First-principles data

* reaction in which water breaks the Si-H bond of aqueous SiHF$_2$-H, model with 3 extra explicit waters, reacting associatively in pure water: ωB97M-V/C-PCM//B3LYP-D4 (remark: this method missed its lab check) free energy of the pre-reaction complex with respect to the isolated reactants at 25 °C 23.5 kJ/mol, Gibbs free energy difference ΔG at 25 °C of transition state 1 (Si-O formation accompanied by H transfer) with respect to the sum of the isolated reactants 56.8 kJ/mol, Gibbs free energy of TS2 (Si–H bond cleavage with H transfer) relative to the separated reactants at 25 °C 75.6 kJ/mol, Gibbs free energy of the product complex relative to the separated reactants at 25 °C -84.2 kJ/mol
* aqueous cleavage of the B-O bond of B(OH)2-OSi(OH)3 (a cluster model of borosilicate glass) by NH2OH (by its O), 3 added explicit waters, c(etchant) = 1 mol/L, along the associative path: ωB97M-V/SMD//B3LYP-D4 (remark: this method missed its lab check) free energy of the pre-reaction complex with respect to the isolated reactants at 25 °C 13.4 kJ/mol, Gibbs free energy of the first transition state (B-O bond formation) relative to the separated reactants at 25 °C 36.3 kJ/mol, relative free energy ΔG of the adduct IM1 at 25 °C (separated reactants taken as zero) 2.4 kJ/mol, Gibbs free energy change from the isolated reactants to the second transition state (hydrogen transfer) at 25 °C 48.3 kJ/mol, Gibbs free energy of the second intermediate (adduct) relative to the separated reactants at 25 °C 47.8 kJ/mol, ΔG(TS3, B–O cleavage) vs. separated reactants at 25 °C 49.6 kJ/mol